| compound | symmetry | functional | largest atomic magnetic moment [μ_B] | μ0M [T] | energy of the lowest non-ferromagnetic order relative to the ferromagnetic state [meV per magnetic atom] |
|---|---|---|---|---|---|
| Bi2FeGaO6 | Pc | r2SCAN+U | 3.91 | 0.00 | -150 |